Computed values

| Formula | Space group | System | Theory | ΔE_hydrolysis (to HI) [eV per H₂O] |
|---|---|---|---|---|
| AgCdI₆Sc | P312 | anion: I | r2SCAN+rVV10 | -0.13 |